When the gas-phase formation of NiH(CH₂CHCH₂) and CH₂CHCH₂SiH₂SiH₃ from Ni(CH₂CHCH₂)₂ and Si₂H₆ via ligand exchange is calculated with ωB97X-D3(BJ), the newly formed Ni–H bond distance in product 1 is 1.49 Å, the Ni-H Mayer BO (bond formed, product 1) is 0.83, the first product's Hirshfeld charge on nickel is 0.13 e, the length of the newly formed Si–C bond in the second product is 1.89 Å, the BO_Mayer(Si–C) of the new bond in product 2 is 1.04 and the partial atomic charge (Hirshfeld) of the reaction-center Si in product 2 is 0.23 e.
We ran ωB97X-D3(BJ) on gaseous NiHBr⁻ (doublet, anion of: bromohydridonickel) and found that its Ni–H distance is 1.538 Å, its Ni–Br distance is 2.331 Å and its ∠Br–Ni–H is 180 degrees.